Calculated properties

According to r2SCAN meta-GGA, hexagonal SiC (4H, P6₃mc) with 3.0×10²¹ Pb atoms/cm³ occupying 6.25% of the C positions (r2SCAN cell dimensions of the dopant-free crystal, periodic neutral dopants, h site 4-fold coordinated by Si, local point group 3m, spin-orbit effects excluded) (remark: not checked against measurements; the structure may be peculiar to so small a cell; another form is close in energy, and other methods may prefer it; the doped cell is a semimetal) has a theoretical mean energy of the lowest impurity band in the gap above the valence band edge of 1.25 eV, a theoretical E_min(IB) − E_VBM for the lowest in-gap impurity band of 0.87 eV, a theoretical top of the lowest impurity band in the band gap, measured from the valence band maximum of 1.62 eV, a filling of the lowest impurity band in the gap of 100 %, a share on Pb of the lowest impurity band in the gap of 32 % and a weight on Pb neighbor sites of the lowest-lying impurity band in the gap of 22 %.